| Compound | Space group | Case | Theory | Remark | Hole mass (harmonic mean over directions) [m_e] |
|---|---|---|---|---|---|
| Li6SiMoO8 | Pm | -1.5% biaxial strain in the (001) plane | PBE | doubtful | 5.438 |